Calculated properties

According to r²SCAN+rVV10, a free-standing ZrO₂ slab (parent phase: monoclinic P21/c, orientation: (111), cation layers: 6) (clean surfaces, 1 Sr substituting for Zr and 1 O vacancy per 49 Å² cell, dopants in the surface cation layer) (remark: not checked against measurements) has a mean effective co-ordination number of strontium of 5.0, an average bond length around strontium of 2.474 Å, a mean Bader charge qB of strontium of 1.64 e, a distance from the O vacancy to the nearest Sr atom of 1.90 Å and a mean per-bond change in bond vector at large distances from the dopants of 0.01 Å.